DFT results

Crystal & Symmetry & Functional & Result \\
\hline
rhombohedral B₂CS₂Si & R3m, No. 160 & r2SCAN+rVV10 & density 2.75 g/cm^3; energy of cohesion 5.63 eV per atom \\
tetragonal Hg₅Pd₃Te & P-4m2, No. 115 & r2SCAN+rVV10 & density 12.11 g/cm^3; energy of cohesion 2.36 eV per atom; density of states at the Fermi level 0.27 per eV per atom \\
hexagonal CoLuO₃ & P6₃cm, No. 185 & r2SCAN+U & density 8.00 g/cm^3; energy relative to competing phases 78 meV per atom; density of states at the Fermi level 0.03 per eV per atom \\
rhombohedral N₂TiZn & R-3m, No. 166 & r2SCAN & density 5.98 g/cm^3; energy relative to competing phases 112 meV per atom; energy of cohesion 4.89 eV per atom \\
triclinic BaMoSe₆Sr₂ & P1, No. 1 & r2SCAN & density 5.01 g/cm^3; energy relative to competing phases 88 meV per atom; energy of cohesion 4.22 eV per atom \\
monoclinic Cd₂FHO₂ & C2/m, No. 12 & r2SCAN+rVV10 & density 6.02 g/cm^3; energy relative to competing phases 86 meV per atom; energy of cohesion 3.43 eV per atom \\
orthorhombic AlBiNi₂O₆ & Pnma, No. 62 & r2SCAN+U+rVV10 & density 6.69 g/cm^3; energy relative to competing phases 69 meV per atom \\
monoclinic CrCuF₆Sr & P2₁, No. 4 & r2SCAN+U & density 4.52 g/cm^3; energy relative to competing phases 45 meV per atom \\
HfMnNiZn2Ge4 & P3m1 & r2SCAN & density 7.29 g/cm^3; energy relative to competing phases 51 meV per atom; energy of cohesion 3.90 eV per atom; density of states at the Fermi level 0.17 per eV per atom \\
orthorhombic S₆Sb₂Si & Fdd2, No. 43 & r2SCAN+rVV10 & density 3.22 g/cm^3; energy relative to competing phases 15 meV per atom; energy of cohesion 3.62 eV per atom \\
monoclinic Ge₂In₃ & P2/m, No. 10 & r2SCAN & density 6.29 g/cm^3; energy of cohesion 2.94 eV per atom; density of states at the Fermi level 0.26 per eV per atom \\
orthorhombic HfSi₆ & Cmcm, No. 63 & r2SCAN & density 4.36 g/cm^3; energy relative to competing phases 43 meV per atom; energy of cohesion 5.11 eV per atom; density of states at the Fermi level 0.09 per eV per atom \\